First-principles data

Co4Nb8Sb3Sn in Cm, No. 8, on the lattice of Hf8Co4SnSb3 / HSE06 / DOS near EF (about ±0.4 eV) 0.347 states/eV per atom / spin polarization near the Fermi level 13.93 % / largest local magnetic moment (spin contribution) 1.943 μB
ReS6Se2Ta3 in Imm2, No. 44, -3% biaxial strain in the (010) plane / HISS / DOS near EF (about ±0.4 eV) 0.264 states/eV per atom
Al6Ni3Pt2Ti in Amm2, No. 38, +1.5% uniaxial strain along [100] / rMS-RPBEl (remark: doubtful: the average over energy may be far from the value at the Fermi level itself, and can even change the other way) / DOS near EF (about ±0.4 eV) 0.452 states/eV per atom
AlGaNp in P6/mmm, No. 191, +2.4% biaxial strain in the (0001) plane / TM / DOS near EF (about ±0.4 eV) 1.195 states/eV per atom / spin polarization near the Fermi level 31.06 % / largest local magnetic moment (spin contribution) 3.803 μB
C5SeTi6 in C2/m, No. 12 / r²SCAN / DOS near EF (about ±0.4 eV) 0.300 states/eV per atom
MgGeN2 (magnesium germanium nitride) in R-3m, No. 166, on the lattice of MnGeN2 / GGA-PBEsol / DOS near EF (about ±0.4 eV) 0.593 states/eV per atom
B2GaN3 in P-6m2, No. 187, on the lattice of AlB2N3 / rVV10 / DOS near EF (about ±0.4 eV) 0.241 states/eV per atom
MgNi2O4 in Fd-3m / OFR2 / DOS near EF (about ±0.4 eV) 0.481 states/eV per atom / spin polarization near the Fermi level 99.65 % / largest local magnetic moment (spin contribution) 0.831 μB
HfS6VZr in Cm, No. 8, spins alternating (001) planes / LDA / DOS near EF (about ±0.4 eV) 0.482 states/eV per atom / largest local magnetic moment (spin contribution) 0.947 μB
Ag6CuNi3Ru6 in Fmm2, No. 42, +6.75% shear strain between [001] and [100] / GGA-PBEsol / DOS near EF (about ±0.4 eV) 1.045 states/eV per atom / E(ε) − E(0) 10.95 meV/atom / shear stress 3.615 GPa
Sn4Ta4TeSe3 in I4mm, -2% biaxial strain in the (001) plane / rev-vdW-DF2 / DOS near EF (about ±0.4 eV) 0.495 states/eV per atom
AlGaO2Zr12 in R-3, No. 148 / GGA-PBEsol / DOS near EF (about ±0.4 eV) 0.921 states/eV per atom